Calculated properties

formula, case, functional, Ga-As distance at the transition state (a bond that the reaction forms) [Å], Cl-As distance at the transition state (a bond that the reaction forms) [Å], Ga-Cl distance at the transition state (a bond that the reaction breaks) [Å], lower bound on the transition state's imaginary frequency [cm-1]
(2×2) reconstruction of clean InAs(111)B, "reaction GaCl3(g) → GaCl2* + Cl* (dissociative adsorption) at two atoms of one trimer (bare As and bare As), 1.92 nm² cell", r²SCAN+rVV10, 2.61, 2.56, 3.03, 121